When monoclinic CaO4 in C2/c is calculated with SevenNet-l3i5 (machine-learned potential) (remark: doubtful: it relaxed to a cell whose proportions differ from the given one's by over 8%), the frequency of the lowest Γ-point optical mode (negative values denote imaginary frequencies) is 105.3 cm^-1. When rhombohedral Sc4AuNi2Zn in R-3m is calculated with PBEsol, the frequency of the lowest Γ-point optical mode (negative values denote imaginary frequencies) is 54.49 cm^-1. We ran WC on rhombohedral Li3AgCl4 in R3m and found that its frequency of the lowest Γ-point optical mode (negative values denote imaginary frequencies) is 10.69 cm^-1. When MgLi3 in Pm-3m is calculated with PET-OMat-S (machine-learned potential), the frequency of the lowest Γ-point optical mode (negative values denote imaginary frequencies) is 212.2 cm^-1. We ran PBEsol on dhcp Al (+0.75% equibiaxial strain in (0001)) and found that its frequency of the lowest Γ-point optical mode (negative values denote imaginary frequencies) is 85.19 cm^-1. We ran HSE06+D3(BJ) on C18H10Se2 in P21/c and found that its frequency of the lowest Γ-point optical mode (negative values denote imaginary frequencies) is 43.33 cm^-1. When tetragonal Co4AgTi5 in P4/mmm is calculated with PET-OMat-S (machine-learned potential), the frequency of the lowest Γ-point optical mode (negative values denote imaginary frequencies) is 50.28 cm^-1. We ran MACE-MPA-0 (machine-learned potential) on tetragonal Th2FeSnN2As2 in P-4m2 and found that its frequency of the lowest Γ-point optical mode (negative values denote imaginary frequencies) is -32.09 cm^-1. We ran MACE-MPA-0 (machine-learned potential) on trigonal Ni2CoAl3 in P3m1 and found that its frequency of the lowest Γ-point optical mode (negative values denote imaginary frequencies) is 66.00 cm^-1. When Lu3RuGa2Zn3 in P-62m is calculated with HSE06, the frequency of the lowest Γ-point optical mode (negative values denote imaginary frequencies) is 47.01 cm^-1. When hexagonal RbIn2TlSe4 in P-6m2 is calculated with PET-OMAD-S (machine-learned potential), the frequency of the lowest Γ-point optical mode (negative values denote imaginary frequencies) is 32.40 cm^-1. When rhombohedral KCd2Hg2As3 in R-3m is calculated with MACE-MPA-0 (machine-learned potential), the frequency of the lowest Γ-point optical mode (negative values denote imaginary frequencies) is 20.53 cm^-1. We ran r2SCAN+D3(BJ) on C8H6Se2 in P21/c (at 3 GPa) and found that its frequency of the lowest Γ-point optical mode (negative values denote imaginary frequencies) is 49.96 cm^-1. We ran PBEsol on CoCu3 in P4/nmm and found that its frequency of the lowest Γ-point optical mode (negative values denote imaginary frequencies) is 73.39 cm^-1. We ran rev-vdW-DF2 on monoclinic SnPt2O6 in C2/m and found that its frequency of the lowest Γ-point optical mode (negative values denote imaginary frequencies) is 73.71 cm^-1. We ran PBEsol on orthorhombic V6Cr5Ga in Immm and found that its frequency of the lowest Γ-point optical mode (negative values denote imaginary frequencies) is 151.7 cm^-1.